Task: estimate the DFT (PBEsol) result for the CsTl₂NbTe₄ (100) surface [I4̄2m] (film 12.3 angstroms in thickness).
Answer: electron affinity 4.0 eV